monoclinic HfSSe [P2/m, No. 10] (uniaxial strain ε = -1% along [001]) was studied in rev-vdW-DF2, where its ΔE vs. the undeformed cell equals 0.934 meV/atom and its uniaxial normal stress (compression negative) equals -1.261 GPa. Within PBEsol, rhombohedral In3Al4P3As4 [R3m, No. 160] (uniaxial strain ε = -0.8% along [0001]) is found to have a ΔE vs. the undeformed cell of 0.558 meV/atom and a uniaxial normal stress (compression negative) of -0.933 GPa.